DFT results

Crystal & Symmetry & Case & Functional & Remark & Surface energy per unit area [J/m^2] \\
\hline
cobalt nickel silicide CoNiSi2 & No. 31 & (010) surface, 15.4-Å-thick slab & PET-OMat-S (machine-learned potential) & - & 2.4 \\
gallium tantalum selenide GaTa4Se8 & No. 216 & (001) surface, 10.3-Å-thick slab & r2SCAN+rVV10 & doubtful: it includes the strain energy of another functional's geometry & 0.5 \\
wurtzite AlP(10-10) surface & No. 186 & 16.7-Å-thick slab & LDA & - & 1.0 \\
cadmium zinc sulfide CdZnS2 & No. 160 & (11-20) surface, 5.9-Å-thick slab & PBE & doubtful: it includes the strain energy of another functional's geometry & 0.4 \\